First-principles data

Formula & Case & Method & Remark & Cu 2p3/2 binding energy (referenced to the Fermi level, calibrated to one measured line) [eV] & Cu 2p3/2 binding energy shift relative to the substrate peak [eV] \\
\hline
clean Cu(111) & surface Cu atom (bonded to 9 Cu, and to Cl of the adsorbate; level with the adsorbate-free surface's top heavy atom; one of 3 alike) beside reacted ClF (split into F (on Cu) and Cl (on Cu)), surface concentration Γ = 1.14 nm⁻² & PBEsol ΔSCF on r2SCAN+rVV10 geometries & its lab check passed, but had no case like this; other products may be lower & 932.59 & -0.22 \\